With Stillinger-Weber (force field), we obtain for ordered Cd$_{0.5}$Hg$_{0.5}$Se [P3m1] ((0001) biaxial strain, ε$_∥$ = +1%, ε$_⊥$ = 0) a strain energy of 2.126 meV per atom and an avg. in-plane stress (+ = tension) of 1.215 GPa.
With SevenNet-l3i5 (machine-learned potential), we obtain for Ge3C [P2/m] (-1.2% biaxial strain in the (001) plane) (remark: doubtful: it relaxed to a cell whose proportions differ from the given one's by over 8%) a strain energy of 0.509 meV per atom and an avg. in-plane stress (+ = tension) of -0.389 GPa.
Calculations on Y$_2$GeSiO$_7$ [Cm] (-1.5% [001] uniaxial strain) with SevenNet-0 (machine-learned potential) yield a strain energy of 0.965 meV per atom and a uniaxial normal stress (compression negative) of -1.445 GPa.
With SevenNet-l3i5 (machine-learned potential), we obtain for SnGeSi$_4$O$_{12}$ [C2] ((001) biaxial strain, ε$_∥$ = -2.4%, ε$_⊥$ = 0) a strain energy of 3.927 meV per atom and an avg. in-plane stress (+ = tension) of -1.948 GPa.